Calculated properties

Formula; Space group; Case; Functional; Result
ordered WS0.5Se1.5; #31; [100]–[010] shear strain: +1.8%; r²SCAN+D3(BJ); "nearest-neighbor distance averaged over all atoms 2.487 Å; distance from sulfur to the closest atom in its first coordination shell 2.410 Å; distance from S to its farthest first-shell neighbor 2.415 Å"
ordered Mg0.5Cd0.5O; #99; using the MgGeO2 cell parameters; rev-vdW-DF2; "nearest-neighbor distance averaged over all atoms 1.999 Å; average Cd-site bond length (4 nearest neighbors) 2.207 Å"